First-principles data

Crystal	System	Theory	Remark	Result
F-terminated amorphous Al$_{2}$O$_{3}$ (7.2 F nm⁻²)	Al atom (in C2H6Al; bonded to 2 C, and to 2 F of the surface) of reacted AlMe3 (split into C2H6Al (on F) and CH3 (on Al)), adsorbed at a surface density of 0.90 × 10¹⁴ per cm²	PBEsol ΔSCF on r2SCAN+rVV10 geometries	not checked against measurements; one small patch, and a learned potential made the glass; the surface is metastable, as it has a lower form; other products may be lower	ΔBE(Al 2p3/2) vs. Al bonded to 3 C in AlMe3(g) 1.35 eV
gaseous tris(acetylacetonato)aluminium (Al(acac)3)	Al atom (bonded to 6 O), isolated molecule	HSE06 ΔSCF on r2SCAN+rVV10 geometries	its lab check passed, but lacked some of these elements	Al 2p3/2 binding energy shift relative to Al bonded to 3 Cl in gas-phase AlCl$_{3}$ -3.54 eV
bare NiAl(110)	surface Al atom (bonded to 6 Ni and 4 Al, and to O of the adsorbate; 0.1 Å above the adsorbate-free surface's top heavy atom; one of 2 alike) beside intact adsorbed W(CO)6, coverage 1.08 per nm²	r2SCAN ΔSCF on r2SCAN+rVV10 geometries	its lab check passed, but had no case like this; at best metastable, as a reacted form is lower	Al 2p3/2 binding energy shift relative to the substrate peak 0.58 eV; initial-state contribution to the Al 2p3/2 core-level shift relative to the substrate peak 0.61 eV; screening component of the substrate-referenced aluminum 2p3/2 binding-energy shift -0.03 eV
pristine RuAl(110)	Al atom (bonded to C and 2 Cl, and to 2 Ru and Al of the surface) of intact adsorbed AlMeCl2, adsorbed at a surface density of 1.00 × 10¹⁴ per cm²	PBEsol ΔSCF on r2SCAN+rVV10 geometries	not checked against measurements; at best metastable, as a reacted form is lower	core-level Al 2p3/2 binding-energy shift (relative to Al bonded to C and 2 Cl in gaseous AlMeCl2, after adding the adsorbate-free surface's work function) -3.44 eV
pristine AlN(10$\bar{1}$0)	surface Al atom (bonded to 3 N; 0.2 Å below the surface's top heavy atom; one of 6 alike)	PBEsol ΔSCF on r2SCAN+rVV10 geometries	its lab check passed, but had no case like this	Al 2p3/2 binding energy shift relative to the substrate peak 0.76 eV
gaseous aluminium trifluoride (AlF3)	Al atom (bonded to 3 F), isolated molecule	r2SCAN ΔSCF on r2SCAN+rVV10 geometries	its lab check passed, but lacked some of these elements	Al 2p3/2 binding energy shift relative to Al bonded to 3 Cl in gas-phase AlCl$_{3}$ 0.91 eV; Al 2p3/2 XPS shift due to initial-state effects, relative to Al with 3 bonded Cl neighbors in AlCl$_{3}$ vapor -0.66 eV; core-hole screening part of the Al 2p3/2 CLS relative to Al coordinated to 3 Cl in an isolated AlCl$_{3}$ molecule 1.57 eV
Ir(111), with a quarter layer of O in fcc hollows (2×2)	Al atom (bonded to 3 C, and to O of the surface) of intact adsorbed AlEt3, coverage 0.98 per nm²	RPBE ΔSCF on r2SCAN+rVV10 geometries	not checked against measurements; at best metastable, as a reacted form is lower	core-level Al 2p3/2 binding-energy shift (relative to Al bonded to 3 C in gaseous AlEt3, after adding the adsorbate-free surface's work function) -1.75 eV